Computed values

According to DFT (r2SCAN), Bi7O24SrTi6 [P1] has an electron effective mass of 2.70 m₀.

At the r2SCAN+rVV10 level, C5H12MgN2O9 [P-1] shows an electron effective mass of 14.00 m₀.

At the DFT (r2SCAN) level, calcium gallium sulfide (CaGa2S4) [Cccm] shows an electron effective mass of 0.52 m₀.

According to DFT (r2SCAN), K3Rh(C2O4)2Cl2·4H2O [C2/m] has an electron effective mass of 8.50 m₀.

At the DFT (r2SCAN) level, CaCuO3Sr [Imm2] shows an electron effective mass of 1.80 m₀.

At the r2SCAN+rVV10 level, C19H17NS [P-1] shows an electron effective mass of 3.00 m₀.

According to DFT (r2SCAN), trechmannite (AgAsS2) has an electron effective mass of 1.60 m₀.

According to r2SCAN+rVV10, Cs2CuVS4 [Fddd] has an electron effective mass of 3.00 m₀.